Calculated properties

## Ba3PtIn3Sn2 (space group P-62m)
r2SCAN meta-GGA results
Ba-site V_zz: 5.01 ×10²¹ V/m²
η_Q(Ba): 0.36
Ba quadrupolar coupling constant C_Q (absolute value): 28.6 MHz
highest Ba NQR frequency: 14.6 MHz
In-site V_zz: -4.07 ×10²¹ V/m²
η_Q(In): 0.28

## Rb2CaZnAs2 (space group No. 72)
r2SCAN+rVV10 results
As-site V_zz: -12.1 ×10²¹ V/m²
η_Q(As): 0.40
As quadrupolar coupling constant C_Q (absolute value): 90.9 MHz
highest As NQR frequency: 46.6 MHz

## C8H15NO2 (space group No. 2)
r2SCAN+rVV10 results
N-site V_zz: 2.61 ×10²¹ V/m²
η_Q(N): 0.14
N quadrupolar coupling constant C_Q (absolute value): 1.29 MHz
highest N NQR frequency: 1.01 MHz

## Al4GeO8 (space group C2/m)
r2SCAN meta-GGA results
Ge-site V_zz: -8.26 ×10²¹ V/m²
η_Q(Ge): 0.36
Ge quadrupolar coupling constant C_Q (absolute value): 39.2 MHz
highest Ge NQR frequency: 6.46 MHz